First-principles data

With r²SCAN, we obtain for cubic Ag3SO4F in P-43m, no. 215 (under 8 GPa) a lowest q = 0 optical phonon frequency ν_opt (minus sign if imaginary) of -44.45 cm⁻¹.
Calculations on cubic Cu4NbIn in F-43m, no. 216 with PET-OMat-S (machine-learned potential) yield a lowest q = 0 optical phonon frequency ν_opt (minus sign if imaginary) of 87.79 cm⁻¹.
With GGA-PBEsol, we obtain for hexagonal WC in P-6m2 (+2.25% shear strain between [0001] and [11-20]) a lowest q = 0 optical phonon frequency ν_opt (minus sign if imaginary) of 572.3 cm⁻¹.
With r²SCAN, we obtain for rhombohedral TaBiBa2O6 in R-3, no. 148 (under 10 GPa) a lowest q = 0 optical phonon frequency ν_opt (minus sign if imaginary) of 35.88 cm⁻¹, an average high-frequency dielectric constant of 5.170, a long-wavelength refractive index n_∞ averaged over polarisation directions of 2.274 and a Δn (n_e − n_o) of -0.026.